Formula & Symmetry & Functional & Frohlich mass (hole) [m_e] & Frohlich mass (electron) [m_e] \\
\hline
MgZn3S4 & P-43m & r²SCAN & 0.92 & 0.22 \\
chalcopyrite ZnSnP₂ & - & r²SCAN & 0.45 & 0.10 \\
Ba1 P10 Si7 & P1 & r²SCAN & 1.7 & 0.43 \\
F5 In1 Mg1 & C2/c & r²SCAN & 4.6 & 0.58 \\
GaAl7O12 & R-3 & r²SCAN & 6.6 & 0.44 \\
Ag2SnGeS4 & Pmn21 & r²SCAN & 0.71 & 0.72 \\
ordered Hg₀.₂₅Cd₀.₇₅S & P4̄3m & r²SCAN & 0.73 & 0.12 \\
chalcopyrite MgSiAs₂ & - & r²SCAN & 0.34 & 0.35 \\
Bi1 Ru1 S1 & P2₁/c & r²SCAN & 0.71 & 0.66 \\
CdCN2 & R-3m & r²SCAN & 0.99 & 0.66 \\
Cu1 In1 Mg2 S4 & I4̄2m & r²SCAN & 2.1 & 0.23 \\
La1 O3 Rh1 & Pnma & r²SCAN & 2.0 & 3.0 \\